{"formula": "TiV4Si3", "sg": "No. 140", "case": "(101)-oriented surface, 8.5 Å thick film", "xc": "r²SCAN", "remark": "doubtful: it includes the strain energy of another functional's geometry", "surface energy [J/m²]": 2.15}